Calculated properties

Within HSE03, SrAu2InSn in Imm2, orthorhombic (remark: without LO-TO splitting) is found to have a highest zone-center phonon frequency of 170 cm⁻¹. ZrTaMo2Ge2 in P4mm, tetragonal was studied in DFT (PBEsol), where its lowest optical phonon at the zone centre (negative if imaginary) equals 92.18 cm⁻¹. Within PET-OMAD-S (machine-learned potential), CuGaSTe in I212121, orthorhombic is found to have a lowest optical phonon at the zone centre (negative if imaginary) of 52.05 cm⁻¹. Ni2Te in P63/mmc, hexagonal was studied in r²SCAN+rVV10, where its formation energy equals 0.1 eV per atom. Within DFT (PBEsol), defect stannite zinc indium selenide is found to have a formation energy of -0.6 eV per atom. Within PET-OMAD-S (machine-learned potential), RuPdO2 in R-3m is found to have a volume of 11 Å³ per atom. Within SevenNet-0 (machine-learned potential), NaPbCl3 in Pm, monoclinic is found to have a formation energy of -1.5 eV per atom. Within DFT (r2SCAN), ordered Hg0.75Zn0.25S0.75Te0.25 in Pm, monoclinic is found to have a mean distance from the Hg site to its 4 nearest neighbours of 2.621 Å. Within DFT (PBEsol), Mo2AuC in R3m, rhombohedral is found to have a volume of 14 Å³ per atom. Within SCAN+rVV10, In2Ga3As4Bi in I-4m2, tetragonal is found to have a density of states within about 0.2 eV of the Fermi level of 0.070 states/eV per atom. Pb4C3Ge in I-42m was studied in DFT (PBEsol), where its theoretical band gap equals 0.0 eV. Within DFT (r2SCAN), Cd4HgS3Te2 in R3m is found to have a lattice constant a of 4.352 Å, a lattice constant c of 53.41 Å, a density of 5.696 g/cm³ and a mean distance to the nearest neighbour of 2.626 Å. Ca2NiAuIn4 in Amm2, orthorhombic was studied in HSE03, where its density of states within about 0.4 eV of the Fermi level equals 0.335 states/eV per atom, its shear modulus (Hill average) equals 33.92 GPa, its Young's modulus (Hill average) equals 85.58 GPa, its highest zone-centre vibration of the computed cell equals 191.2 cm⁻¹, its Poisson's ratio (Hill average) equals 0.261 and its longitudinal speed of sound in a polycrystal equals 3.812 km/s. When unstrained Cu2O (Pn-3m) is measured, the band gap is 2.2 eV (direct). cuprite (cuprous oxide) (+3% uniaxial strain along [110]) was studied in hybrid DFT (HSE06), where its theoretical smallest direct gap equals 2.040 eV. yttrium(III) selenide in C2/m, monoclinic (+1.5% biaxial strain in the (001) plane) was studied in DFT (r2SCAN), where its lowest optical phonon at the zone centre (negative if imaginary) equals 74.56 cm⁻¹. LaAlSe2 in Pmn21 was studied in mBEEF, where its formation energy equals -1.4 eV per atom. Within B1WC, ordered In0.25Al0.75N in Amm2, orthorhombic (-0.8% uniaxial strain along [100]) is found to have a theoretical band gap of 3.1 eV. When unstrained MnCo2Si (full-Heusler, Fm-3m) is measured, the saturation moment per atom is 1.27 μB (bulk). Within DFT (PBEsol), Heusler MnCo2Si (+1.5% biaxial strain in the (110) plane) is found to have a net magnetic moment of 1.2 μB per atom. TaVN in P31m, trigonal was studied in DFT (r2SCAN), where its density of states within about 0.2 eV of the Fermi level equals 0.396 states/eV per atom. Mg2Pd3In in R-3m, rhombohedral was studied in MACE-MPA-0 (machine-learned potential), where its lowest optical phonon at the zone centre (negative if imaginary) equals -54.79 cm⁻¹. CrSbF6 in R-3 was studied in PBEsol+U, where its net magnetic moment equals 0.4 μB per atom. Within PET-OMAD-S (machine-learned potential), NbRu in Cmmm, orthorhombic is found to have a highest zone-centre vibration of the computed cell of 231.2 cm⁻¹. Within DFT (PBEsol), Y2Ag2Te in P-6m2 (on the lattice of Y2Cu2Te) is found to have a lowest optical phonon at the zone centre (negative if imaginary) of -96.10 cm⁻¹. Within DD-RSH-CAM+SOC, Cs3RbTe2 in P-4m2 (+0.75% biaxial strain in the (001) plane) is found to have a theoretical smallest direct gap of 3.486 eV. Within DFT (PBEsol), InAl2BN4 in P-42m, tetragonal (remark: without LO-TO splitting) is found to have a highest zone-center phonon frequency of 731 cm⁻¹. ZrTiSi2O8 in Immm was studied in WC, where its theoretical band gap equals 1.2 eV. Within hybrid DFT (HSE06), HfTi2SnC4 in P3m1, trigonal is found to have a theoretical smallest direct gap of 1.534 eV. Within SevenNet-l3i5 (machine-learned potential), MgAg2SiS4 in I-42m, tetragonal is found to have an elastic constant C44 of 18.13 GPa, a Poisson's ratio (Hill average) of 0.379, a longitudinal speed of sound in a polycrystal of 4.564 km/s, a transverse speed of sound in a polycrystal of 2.017 km/s and an elastic Debye temperature of 241.2 K. Measurements on CuGaTe2 (I-42d) find a Young's modulus of 60.4 GPa (chalcopyrite, ultrasound). Within DFT (PBEsol), chalcopyrite copper gallium telluride is found to have a shear modulus (Hill average) of 26.59 GPa, a Young's modulus (Hill average) of 68.88 GPa, an elastic constant C11 of 79.34 GPa, an elastic constant C12 of 45.03 GPa, an elastic constant C13 of 44.57 GPa and an elastic constant C33 of 78.40 GPa. TiHfTaGe6 in P2, monoclinic (at 3 GPa) was studied in hybrid DFT (HSE06), where its volume equals 16 Å³ per atom. Within SevenNet-l3i5 (machine-learned potential), CaAlF6 in Fm-3m is found to have a formation energy of -3.3 eV per atom. In2GaBSb2P2 in Pmm2, orthorhombic was studied in LAK, where its density of states within about 0.2 eV of the Fermi level equals 0.129 states/eV per atom.